DFT results

crystal, case, method, remark, C_Q (e²qQ/h) of ²H [MHz], EFG tensor asymmetry
a-InGaZnO4, "H atom (neighbours Zn at 1.74 Å (which has 3 O), In at 1.97 Å (4 O); nearest O at 2.68 and 2.78 Å) at an O vacancy holding one H (charge -1; as H on metal; the missing O was bonded to 1 In and 2 Zn; nearest metals Zn at 1.9 Å, In at 2.2 Å, Zn at 2.4 Å, Ga at 3.0 Å and Zn at 3.5 Å)", LAK on r²SCAN geometries, "such values missed their lab check, which had only other elements; a learned potential made the glass; metals trap two of the electrons, and in HSE06 such forms are almost never as stable as charge +1", 0.058, 0.08